{"formula": "ordered In0.25Ga0.25Al0.5N", "sg": "Cm, no. 8", "case": "Ga_i⁰, calculated in a cell of 32 atoms", "xc": "r2SCAN", "maximum host-atom displacement Δr_max [Å]": 0.689}
{"formula": "wurtzite MgTe", "case": "Te_i⁰, calculated in a cell of 36 atoms", "xc": "PBE", "maximum host-atom displacement Δr_max [Å]": 1.507}
{"formula": "ordered In0.5GaAl0.5O3", "sg": "Cm, no. 8", "case": "V_O⁰ (next to 2 Al), calculated in a cell of 30 atoms", "xc": "PBE", "maximum host-atom displacement Δr_max [Å]": 0.603}
{"formula": "CdZn3Sn2O8", "sg": "Imm2", "case": "neutral Sn interstitial, 28-atom cell", "xc": "PBEsol", "maximum host-atom displacement Δr_max [Å]": 1.728}
{"formula": "WO3", "sg": "P-421m, no. 113", "case": "Li_i⁰, calculated in a cell of 32 atoms", "xc": "PBE", "maximum host-atom displacement Δr_max [Å]": 0.220}
{"formula": "GaAl5N6", "sg": "P31m", "case": "neutral O interstitial, 36-atom cell", "xc": "r2SCAN", "maximum host-atom displacement Δr_max [Å]": 0.552}
{"formula": "K2NaGaP2", "sg": "C2/c", "case": "neutral Ga-on-P antisite, 24-atom cell", "xc": "PBE", "maximum host-atom displacement Δr_max [Å]": 0.156}
{"formula": "Hf3N4", "sg": "Fd-3m, no. 227", "case": "Hf_i⁰, calculated in a cell of 28 atoms", "xc": "PBEsol", "maximum host-atom displacement Δr_max [Å]": 0.533}